crystal & space group & system & functional & remark & result \\
\hline
monoclinic K$_2$CdSnS$_4$ & #5 & I$_{\mathrm{S}}$ defect (site 2 of 2), x_I = 6.25% & GGA-PBEsol & - & total spin moment m$_s$ of the cell 1 Bohr magnetons; largest local spin magnetic moment μ$_{spin}$ 0.176 Bohr magnetons \\
B4PAsSb2 & Pmm2 & neutral P interstitial, 64-atom cell & r2SCAN+rVV10 & doubtful: the moment doesn't fit the electron count, so bands are partly filled on this k-mesh & total spin moment m$_s$ of the cell 0.500 Bohr magnetons; largest local spin magnetic moment μ$_{spin}$ 0.049 Bohr magnetons \\
monoclinic ordered LiBr$_{0.5}$I$_{0.5}$ & #8 & Se$_{\mathrm{Br}}$ defect (site 1 of 2), site fraction 1/12 & GGA-PBEsol & - & total spin moment m$_s$ of the cell 1 Bohr magnetons; largest local spin magnetic moment μ$_{spin}$ 0.489 Bohr magnetons \\
In4Al2P3As3 & P3m1 & Fe substituting for Al (site 1 of 2), 1 in 8 & PBEsol+SOC & doubtful: the moment doesn't fit the electron count, so bands are partly filled on this k-mesh & total spin moment m$_s$ of the cell 4.765 Bohr magnetons; largest local spin magnetic moment μ$_{spin}$ 3.392 Bohr magnetons; largest magnitude of the atomic orbital moment μ$_L$ 0.109 Bohr magnetons \\